DFT results

r2SCAN+rVV10 gives LaMgInTe₃ in Cmcm, orthorhombic an electron mass (along a) of 0.45 m_e, an electron mass (along b) of 0.72 m_e and an electron mass (along c) of 1.2 m_e.
r²SCAN gives Sr3Ga10GeO20 in C2/m an electron mass (along b) of 0.33 m_e, an electron mass (at 5° from c) of 0.34 m_e and an electron mass (at 5° from the normal to the bc plane) of 0.36 m_e.
r2SCAN+rVV10 predicts that Cd₄AsTe₂I in I4̄2m, tetragonal has an electron mass (in the ab plane) of 0.10 m_e and an electron mass (along c) of 0.11 m_e.
r²SCAN gives CsRu(SO₄)₂ in C2/m, monoclinic an electron mass (at 20° from [10−1]) of 42 m_e.
r2SCAN+rVV10 gives NaHgAlCl₄ in P2₁/m, monoclinic an electron mass (at 13° from [10−1]) of 0.45 m_e, an electron mass (at 4° from [101]) of 0.57 m_e and an electron mass (along b) of 1.1 m_e.
r²SCAN gives La₅As₂O₁₀Cl in C2/m, monoclinic an electron mass (at 11° from the normal to the ab plane) of 0.93 m_e, an electron mass (along b) of 1.2 m_e and an electron mass (at 11° from a) of 1.3 m_e.
r²SCAN gives LiPaCS in R3̄m, rhombohedral an electron mass (in the ab plane) of 2.2 m_e and an electron mass (along c) of 1.2 m_e.
r²SCAN predicts that AuScGeS₃ in Cmcm, orthorhombic has an electron mass (along a) of 0.36 m_e, an electron mass (along c) of 0.51 m_e and an electron mass (along b) of 0.78 m_e.
r²SCAN gives 15R-zinc sulfide an electron mass (in the ab plane) of 0.22 m_e and an electron mass (along c) of 0.19 m_e. In the lab, ZnS (wurtzite, P63mc) shows an electron mass of 0.27 m_e (in the basal plane) and an electron mass of 0.28 m_e (along c).
r2SCAN+rVV10 gives NaSbH2Cl8 in C2/m an electron mass (along b) of 2.2 m_e, an electron mass (along c) of 4.3 m_e and an electron mass (normal to the bc plane) of 8.4 m_e.
r²SCAN predicts that K₄BaH₆ in Cmcm, orthorhombic has an electron mass (along b) of 0.44 m_e, an electron mass (along a) of 0.68 m_e and an electron mass (along c) of 1.6 m_e.
r²SCAN gives K₂YNb₆Cl₁₈ in R3̄, rhombohedral an electron mass (in the ab plane) of 33 m_e.